Calculated properties

rev-vdW-DF2//r2SCAN+rVV10 gives the reaction OH(surface) + 1/2 Br2(g) → Br(surface) + 1/2 O2(g) + 1/2 H2(g) on amorphous HfO2 with 6.7 OH per nm², after replacing 6.7 OH per nm² by Br (1.20 nm² cell) (remark: not checked against measurements; a rebuilt layer, which a real surface needn't reach; one patch of a glass that a learned potential made) a cumulative average reaction energy up to this coverage, starting from zero of 1.90 eV.
transition-state theory on rev-vdW-DF2//r2SCAN+rVV10 gives the reaction HfCp(NMe2)3 → Hf(C5H5)(NMe2)2* + NMe2* (HfCp(NMe2)3 = (cyclopentadienyl)tris(dimethylamido)hafnium) at a full inhibitor layer of diethyl sulfide (bound by Et2S → C2H5S* + C2H5*; 2.7 per nm²) on bare W(110) (1.48 nm² cell, gas at 10 Pa) (remark: not checked against measurements; a product has no bond to the surface, and might desorb; from a constrained structure, not a true saddle; the inhibitors move aside, over an unknown barrier; the product can fall back, so it assumes a further step that takes 1 s; with estimated vibrations) a log10 of the net rate per site in s⁻¹ at 150 °C, ignoring competing reactions of -35.4, a log10 of the net rate per site in s⁻¹ at 250 °C, ignoring competing reactions of -32.5 and a log10 of the net rate per site in s⁻¹ at 350 °C, ignoring competing reactions of -30.5.
PBEsol on HSE06 geometries predicts that a Si dangling bond (backed by three Si, a centre of the Pb family) with added OH (charge 0; 0.3 Å into the Si from the interface; nearest its centre are O at 0.5 Å, H at 1.0 Å and Si at 1.3 Å) in a stack of SiO2 on Si(001) (model 3) (remark: atoms' shifts narrowly missed their lab check; one small model of the interface; includes a wider rearrangement of the stack; atoms move off their sites) has a defect-induced Si 2p core-level binding-energy shift without final-state effects, for an individual atom 3.9 Å from the defect centre of -0.62 eV, a mean initial-state O 1s core-electron binding energy shift (ΔCEBE) induced by the defect on 2 atoms lying 4.0 Å from its centre of -0.04 eV, a defect-induced O 1s core-level binding-energy shift without final-state effects, for an individual atom 4.2 Å from the defect centre of -0.09 eV, a defect-induced Si 2p core-level binding-energy shift without final-state effects, for an individual atom 4.3 Å from the defect centre of 0.08 eV, a defect-induced Si 2p core-level binding-energy shift without final-state effects, for an individual atom 4.5 Å from the defect centre of -0.04 eV and a defect-induced Si 2p core-level binding-energy shift without final-state effects, for an individual atom 5.0 Å from the defect centre of 0.03 eV.
DFT (r2SCAN) gives antipolar orthorhombic (Pbca) ZrO2 with Y on 12.5% of the cation sites and compensating vacancies on 3.12% of the O sites, with the dopants clustered on neighbouring sites (stress-free, Zr28Y4O62 cell) a min(apc, bpc, cpc) of 5.096 angstrom, an intermediate edge length of the pseudocubic cell of 5.165 angstrom and a longest pseudocubic lattice constant of 5.269 angstrom.
HSE06 (partly with r2SCAN force constants) + T-matrix and Boltzmann transport predicts that interstitial phosphorus (P_i) in α-Al2O3 (charge +3, no free-carrier scattering, 1e20 defects/cm³, averaged over directions) (remark: the same calculation in r2SCAN missed its lab check on dopants that give free carriers; the defect's scattering is probably a little low) has a lattice contribution to the thermal conductivity at 200 K of 42.6 W m-1 K-1, a lattice contribution to the thermal conductivity at 400 K of 19.7 W m-1 K-1 and a lattice contribution to the thermal conductivity at 600 K of 13.7 W m-1 K-1.
ωB97M-V/SMD//B3LYP-D4 with 12 explicit outer waters and a learned potential's vibrations predicts that the aqueous conversion of [Ce(SO4)2(H2O)6]⁻ (capped square antiprismatic, doublet, ligand bound by 3 sulfuryl O) to [Ce(SO4)2(H2O)5]⁻ (capped square antiprismatic, doublet, ligand bound by 4 sulfuryl O) (balanced by liquid water; ligand, in any protonation state: sulfate) (remark: not checked against measurements; unsure by about 10 kJ/mol) has a ΔG° at 25 °C of 34.0 kJ/mol.
harmonic transition-state theory on r2SCAN+rVV10//rev-vdW-DF2 predicts that CH3CC* dissociation to CH3* + C2* on RuAl(100)-Al (remark: the same calculation in rev-vdW-DF2 missed its lab check on barriers) has a 200 °C forward rate constant, log10(k/s⁻¹) of 1.8, a 300 °C forward rate constant, log10(k/s⁻¹) of 3.8, a 400 °C forward rate constant, log10(k/s⁻¹) of 5.1 and a log10(k_rev/s⁻¹) at 300 °C, per site at unit coverages of 3.6.
ωB97M-V/C-PCM//B3LYP-D4 gives the aqueous oxidation of the Ge-Si bond of GeH2(SiH3)-SiH3 (a cluster model of SiGe) by H2O2 with HF (3 further explicit waters, etchant at 1 mol/L, its parts already together, one-step oxidation) (remark: this method missed its lab check; ωB97M-V's barriers for Ge and SiGe are far above those from measured etch rates) a largest free energy barrier at 25 °C measured from the reactants or any preceding minimum of 127.5 kJ/mol and a lg(k/s⁻¹) per bond from Eyring theory at 25 °C and c(preassociated etchant) = 1 mol/L of -9.5.
DFT (r2SCAN) gives an O atom (bonded to 3 Al at 1.72 to 1.82 Å; 2.4 Å from the defect's centre; 3.5 Å into the amorphous Al2O3 from the electrode's outer plane) at an O vacancy (3.9 Å into the amorphous Al2O3 from the electrode's outer plane) in a stack of metal-insulator-metal stack (amorphous Al2O3, Mo(110) electrodes, O excess of 6.2 atoms/nm²) (remark: one small model of the interface; the stack has a lower, rebuilt form; includes a wider rearrangement of the stack) a topological (Bader) charge of O in the ground state of -1.74 e and an on-site electron population difference, core-hole state minus ground state, in bands within ~1 eV of EF of 0.00.
RPBE ΔSCF on r2SCAN+rVV10 geometries gives a C atom (in C2H5; bonded to 2 H and C, and to Si of the surface) of reacted AlEt3 (split into C4H10Al (on Ni) and C2H5 (on Si)) on bare NiSi(010), in the setting Pnma, whose b is the shortest axis (coverage 0.89 per nm²) (remark: its lab check passed, but had no case like this; the thin slab distorts; the surface is metastable, as it has a lower form; other products may be lower) a C 1s core-level binding energy relative to EF (calibrated against one experimental peak) of 283.85 eV.
ωB97X-D3(BJ) gives gaseous CH2NH2⁻ (singlet, anion of: aminomethyl radical) (remark: the ion is at best metastable) a Hirshfeld charge of the CH2 group of -0.73 e and a Hirshfeld charge of the NH2 group of -0.27 e.
DFT (PBEsol) gives Mg-Ta co-doped wurtzite GaN with 4.17% Mg and 2.08% Ta on the cation sites (stress-free, one quasi-random Ga45Mg2TaN48 cell) (remark: not checked against measurements) a longitudinal sound velocity v33^D of 7.72 km/s.
PBEsol + Boltzmann transport with a constant mean free path predicts that SrGaGe [P63/mmc] (r2SCAN structure) (remark: the same calculation in r2SCAN missed its lab check; the mean Hall coefficient's sign depends on the scattering that is assumed) has an ordinary Hall coefficient R0 at 295 K in a weak field parallel to a (negative for electron-like carriers) of -1.45 ×10⁻¹⁰ m³/C, an ordinary Hall coefficient R0 in the low-field limit (T = 295 K, H ∥ c, negative for electrons) of -2.23 ×10⁻¹⁰ m³/C and an orientationally averaged weak-field ordinary Hall coefficient at 295 K of -1.71 ×10⁻¹⁰ m³/C.
r2SCAN+rVV10 gives SiMe3(NHSiMe3) adsorbed on amorphous Si3N4 with 4.3 NH2 and 4.3 NH per nm² (coverage 0.86 per nm², intact) (remark: not checked against measurements; one small patch, and a learned potential made the glass; the surface is metastable, as it has a lower form) a ΔE_ads (negative means binding) of -0.82 eV.
LAK on r2SCAN geometries gives an O atom (bonded to 3 Ga; 2.50 Å from the defect) at an O vacancy holding two H (charge 0; as two H on metals; the missing O was bonded to 1 In and 2 Ga; nearest metals Ga at 1.8 Å, In at 2.1 Å, Ga at 2.9 Å, Ga at 3.0 Å and Ga at 3.3 Å) in amorphous In-Ga mixed oxide with a molar In-to-Ga ratio of 1:1 (remark: such values missed their lab check; a learned potential made the glass; includes a lasting rearrangement of the glass) a C_Q (e²qQ/h) of ¹⁷O of 4.45 MHz.
a collision-limit estimate on PBE0-D3(BJ) gives the gas-phase reaction Cu(acac)2 → Cu(acac) + acac (acac: acetylacetonato) (remark: not checked against measurements) a log10 of the upper limit to the high-pressure-limit rate constant (s⁻¹) at 200 °C of -13.1, a log10 of the upper limit to the high-pressure-limit rate constant (s⁻¹) at 300 °C of -7.2 and a log10 of the upper limit to the high-pressure-limit rate constant (s⁻¹) at 400 °C of -3.1.
DFT (r2SCAN) gives an O atom (bonded to 3 Ga; 3.73 Å from the defect) at interstitial H (charge -1; as a hydroxyl; nearest metals Ga at 2.3 Å, In at 2.4 Å, Ga at 2.6 Å, Zn at 2.6 Å and In at 2.6 Å) in In-Ga-Zn oxide (amorphous, 1:2:1 metal atomic ratio) (remark: such values missed their lab check; a learned potential made the glass; metals trap two of the electrons, and in HSE06 such forms are almost never as stable as charge +1; includes a lasting rearrangement of the glass) a C_Q (e²qQ/h) of ¹⁷O of 5.29 MHz and an asymmetry parameter of the nuclear quadrupole interaction of 0.43.
RPBE at r2SCAN's lattice predicts that lanthanum-site aluminum (AlLa) in hexagonal La2O3 [P-3m1] (charge 0, C3 but nearly C3v symmetry) has a mean separation of the defect's aluminum atom from 4 neighbouring oxygen atoms of 1.813 angstrom.
r2SCAN+rVV10//rev-vdW-DF2 predicts that the O-transfer step from adsorbed CHCHO to the Ru(0001) surface, CHCHO* → C2H2* + O* (remark: the same calculation in rev-vdW-DF2 missed its lab check) has a reaction barrier measured from the adsorbed reactant of 0.98 eV.
PBE0-D3(BJ)//ωB97X-D3(BJ) gives the gas-phase dissociative ionization e⁻ + GeCl3(OSiMe3) → GeCl3⁺ + OSiMe3 + 2 e⁻ (remark: not checked against measurements) a 0 K thermochemical limit for the reaction of 12.76 eV.
HSE06 on r2SCAN geometries predicts that an O atom (bonded to 4 In at 2.05 to 2.25 Å) in amorphous In-Ga-Zn oxide (In:Ga:Zn = 4:1:1) (defect-free, quenched sample 4) (remark: such values missed their lab check; a learned potential made the glass) has a C_Q (e²qQ/h) of ¹⁷O of -2.15 MHz.
r2SCAN+rVV10//rev-vdW-DF2 gives the H-transfer step from adsorbed CH3NH2 to the Cu(111) surface, CH3NH2* → CH2NH2* + H* (remark: the same calculation in rev-vdW-DF2 missed its lab check) a reaction barrier measured from the adsorbed reactant of 1.58 eV and an apparent activation energy relative to the gas-phase reactant of 0.57 eV.
DFT (r2SCAN) predicts that self-trapped holes (a peroxide at charge +2) in amorphous In-Ga-Zn oxide (In:Ga:Zn = 2:1:2) (charge +2, as a peroxide ion, with O bonded to In at 2.23 Å, In at 2.35 Å, and O bonded to Zn at 2.18 Å, In at 2.28 Å, In at 2.36 Å) (remark: a learned potential made the glass) has a bond length d(O-O) of 1.488 angstrom, a highest local vibrational mode frequency of the defect (harmonic, frozen host) of 851 cm⁻¹ and a mean Bader atomic charge QB of the specified O atoms of -0.70 e.
transition-state theory on rev-vdW-DF2//r2SCAN+rVV10 gives MoO2Cl2 adsorbed on a full inhibitor layer of acetylacetone (enol) (bound by Hacac → C5H7O2* + ½ H2; 3.3 per nm²), less one molecule per cell, on clean (110) facet of Mo (1.54 nm² cell) (remark: not checked against measurements; its electronic state is in doubt; with estimated vibrations) an Arrhenius Ea for molecular desorption at 400 °C of 2.69 eV, a common logarithm of k_des in s⁻¹ for the molecularly adsorbed species leaving intact at 250 °C of -7.8, a common logarithm of k_des in s⁻¹ for the molecularly adsorbed species leaving intact at 400 °C of -2.0 and a common logarithm of k_des in s⁻¹ for the molecularly adsorbed species leaving intact at 550 °C of 1.7.
DFT (PBEsol) gives tetragonal (P42/nmc) Hf0.5Zr0.5O2 with Sc on 12.5% of the cation sites and compensating vacancies on 3.12% of the O sites (stress-free, one quasi-random Hf14Zr14Sc4O62 cell) (remark: the same calculation in r2SCAN+rVV10 missed its lab check) a mean static relative permittivity at constant strain of 44.0, a minimum principal value of the static relative permittivity tensor at fixed strain of 21.6, an intermediate principal static κ at fixed strain of 51.1 and a greatest principal value of the static relative permittivity tensor at zero strain change of 59.3.
DFT (LDA) gives polar Pca2₁ HfO2 containing Gd on 6.25% of cation sites together with compensating O-site vacancies on 1.56% of O sites ((001) film at -1% biaxial strain, one quasi-random Hf30Gd2O63 cell, single domain, axis 1 the long one and 3 along the polarization as counted from fluorite) (remark: not checked against measurements) a clamped-film piezoelectric coefficient d33,f along the film normal of -3.15 pm/V.
PBE0-D3(BJ)//ωB97X-D3(BJ) predicts that the reaction Co(PF3)2(g) + e⁻ → Co(PF3)(g) + PF3⁻(g) (remark: not checked against measurements; the double hybrid and the other functionals disagree) has a 0 K thermochemical limit for the reaction of 1.71 eV.
DFT (PBEsol) predicts that Li-Sc co-doped wurtzite ZnO with 8.33% Li and 8.33% Sc on the cation sites (stress-free, one quasi-random Zn40Li4Sc4O48 cell) (remark: not checked against measurements) has a basal-plane static dielectric constant at fixed strain of 9.55 and a static dielectric constant along c at fixed strain of 11.94.
DFT (r2SCAN) predicts that a Zn atom (neighbours O at 1.86, 1.94, 2.14 and 2.17 Å; H at 1.76 Å; nearest metal Zn at 2.87 Å; 1.76 Å from the defect) at interstitial H (charge 0; as H on metal; nearest metals Zn at 1.8 Å, Ga at 3.1 Å, Zn at 3.2 Å, In at 3.2 Å and In at 3.3 Å) in low-density a-InGaZnO4 model with ρ = 5.24 g·cm⁻³ (remark: a learned potential made the glass; this form is never the stable one in HSE06) has a site-projected s spin magnetisation (PAW sphere) of -0.019 electrons, an on-site p spin magnetisation within the PAW radius of 0.011 electrons and a d-orbital spin population in the atom's PAW sphere of 0.083 electrons.
transition-state theory on r2SCAN+rVV10 predicts that tetrakis(dimethylamido)hafnium adsorbed on amorphous TiO2 surface bearing 4.1 OH groups per nm² (1.46 nm² cell, gas at 10 Pa) (remark: not checked against measurements; one patch of a glass that a learned potential made) has a log10 θ_mol,eq (fractional, non-reactive) at 250 °C of 0.0.
HISS gives oxygen vacancy (V_O) close to the interface between amorphous HfO2 and amorphous InGa3Zn2O8 (2.5 Å into the amorphous InGa3Zn2O8 from interface 1, at a site bonded to 2 Ga + 1 In) (remark: one site in one model; the glass itself may hold the carrier; includes a wider rearrangement of the stack; a lower structure may be missing; the same calculation in HSE06 missed its lab check) a thermodynamic transition level ε(+2/0) relative to the valence band maximum of amorphous InGa3Zn2O8 of 3.41 eV.
ωB97M-V/SMD//B3LYP-D4 with 12 explicit outer waters predicts that the aqueous equilibrium [Fe(H2O)6]³⁺ + CH3S⁻ ⇌ [Fe(CH3S)(H2O)5]²⁺ + H2O (ligand, in any protonation state: methanethiolate) (remark: this method missed its lab check; the method's mean absolute error on like measurements is 1.8 log units; a structure keeps a stray imaginary mode; a ligand is largely a radical, so the oxidation state is only formal) has a log10 of the complex formation constant at 25 °C of 9.8 and a standard-state reaction Gibbs free energy (25 °C) of -55.8 kJ/mol.